formula & case & functional & remark & result \\
\hline
NF2 adsorbed on α-cristobalite SiO2(101) with 4.9 single silanols per nm² & coverage 0.61 per nm², reacted: split into NOHF (with OH from the surface, unbound) and F (on Si), 1 F-N bond opened & rev-vdW-DF2//r²SCAN+rVV10 & the same calculation in r2SCAN+rVV10 missed its lab check; other products may be lower & reactive adsorption energy from the gas (negative if exothermic) -1.44 eV \\
H-MoSTe/MoSe2 van der Waals bilayer (AbA CaC, upper layer ordered S-Mo-Te from the interface) & stacking sequence read from the bottom up, capital letters denote anions, lattice-matched by strain & LDA & not checked against measurements & energy relative to AbA BcB stacking 12.82 meV per unit cell; interlayer spacing between the facing atomic planes 2.933 Å; electrostatic potential step (vacuum above minus below) 1419.1 mV; interlayer shear mode of rigid layers 18.9 cm-1; interlayer breathing mode of rigid layers 31.6 cm-1 \\
the gas-phase dissociation GaHMeCl → GaMeCl + H & - & B2GP-PLYP-D3(BJ)//ωB97X-D3(BJ) & not checked against measurements & bond dissociation energy at 0 K 3.24 eV \\
wurtzite AlN with Li on 8.33% of the cation sites and Ta on 8.33% of the cation sites & stress-free, one quasi-random Al40Li4Ta4N48 cell & r²SCAN & not checked against measurements & lattice constant a 3.167 Å; lattice constant c 4.961 Å \\